| compound | system | theory | remark | result |
|---|---|---|---|---|
| bare Mo(110) | ordered monolayer of the alkyne C14H26 (R-C≡CH → RCC* + ½ H2, R = dodecyl) | r2SCAN+rVV10 on rev-vdW-DF2 geometries | this kind of calculation missed its lab check | grafting density giving the lowest per-molecule energy (of 3.58, 4.09 and 4.77) 3.58 molecules/nm² |
| adsorbate-free amorphous HfO2 | reaction [C2H6N]* + MoCl5 → Cl* + [C2H6N]MoCl4* at a full inhibitor layer of (dimethylamino)trimethylsilane (bound by SiMe3(NMe2) → SiC3H9* + C2H6N*; 0.8 per nm²), 1.19 nm² supercell, gas pressure 10 Pa | transition-state theory on optB88-vdW//r2SCAN+rVV10 | not checked against measurements; from a constrained structure, not a true saddle; one patch of a glass that a learned potential made; the true top may be higher; with estimated vibrations | log10 of the site-normalized net reaction rate in s⁻¹ at 250 °C, with competing channels neglected -4.9; log10 of the site-normalized net reaction rate in s⁻¹ at 400 °C, with competing channels neglected -0.8; log10 of the site-normalized net reaction rate in s⁻¹ at 550 °C, with competing channels neglected 1.0 |
| amorphous In-Ga-Zn oxide (In:Ga:Zn = 1:3:6) | O atom (bonded to 1 In, 1 Ga and 1 Zn; 3.36 Å from the defect) at an O vacancy holding one H (charge -1; as H on metal; the missing O was bonded to 1 In, 2 Ga and 1 Zn; nearest metals Ga at 1.7 Å, Ga at 1.7 Å, Zn at 1.9 Å, In at 2.6 Å and Ga at 3.2 Å) | LAK on r2SCAN geometries | such values missed their lab check; a learned potential made the glass; metals trap two of the electrons, and in HSE06 such forms are almost never as stable as charge +1 | ¹⁷O quadrupolar coupling constant C_Q 4.95 MHz |
| single Rh adatom at an Ag-substituted B-type step of Rh(111), with every second edge atom replaced by Ag | - | r2SCAN+rVV10 | the adatom is metastable, as it's lower once it enters or rearranges the surface; the slab's magnetism may be an artefact; the added element's arrangement is assumed | total-energy difference, adatom at the base of the step minus adatom on the terrace -0.832 eV |